First-principles data

Crystal	Symmetry	Functional	Volume [A^3/atom]
ordered Li2Mg0.5Hg0.5	P2_1/m	r²SCAN	18.2